1. Ir atom dissolved interstitially in amorphous LaAlO₃, charge state q = +3, lowest-energy site per supercell, averaged over supercells: r²SCAN (remark: a learned potential made the glass) Bader effective charge of Ir, positive for electron loss 1.27 e, M_tot 1 Bohr magnetons
2. pristine iridium (111) substrate, surface Ir atom (bonded to 9 Ir, and to N of the adsorbate; 0.1 Å above the adsorbate-free surface's top heavy atom) beside reacted SiH2(NMe2)2 (split into C4H12N2Si (on Ir) and 2 × H (on Ir)), adsorption density 0.98 nm⁻²: r2SCAN on r2SCAN+rVV10 geometries (remark: other products may be lower) initial-state Bader charge of Ir (no core hole) 0.10 e, q_Bader(Ir) with the core hole (hole charge included) -0.06 e
3. TiSi (Pnma, no. 62), Ir-for-Si substitution: r²SCAN QTAIM atomic charge q(Ir) -2.27 e, magnetic moment on the Ir atom 0 Bohr magnetons, relaxation volume ΔV_rel 6.5 Å³, closest Ir-Si contact 2.40 Å, closest Ir-Ti contact 2.53 Å
4. W (Im3̄m, no. 229), Ir diffusion via vacancies, substituting for W, as a complex with a vacant W site: r²SCAN Bader atomic charge of iridium in the transition-state configuration -1.37 e, magnetic moment of Ir at the transition state 0 Bohr magnetons, defect relaxation volume in the saddle-point configuration -6.5 Å³, minimum Ir-W distance at the transition state 2.65 Å
5. an extra Ir atom in amorphous silicon oxycarbide with 9% C and no H, charge +1, mean over cells' lowest sites: r²SCAN (remark: the glass is a bond-switching model) Bader effective charge of Ir, positive for electron loss -0.33 e, M_tot 0.0 Bohr magnetons
6. Ti₂AlC (P6₃/mmc, no. 194), Ir diffusion via vacancies, substituting for Al, as a complex with a vacant Al site: r²SCAN Bader atomic charge of iridium in the transition-state configuration -2.99 e, magnetic moment of Ir at the transition state 0 Bohr magnetons, defect relaxation volume in the saddle-point configuration -1.7 Å³, minimum Ir-Al distance at the transition state 2.53 Å, minimum Ir-Ti distance at the transition state 2.71 Å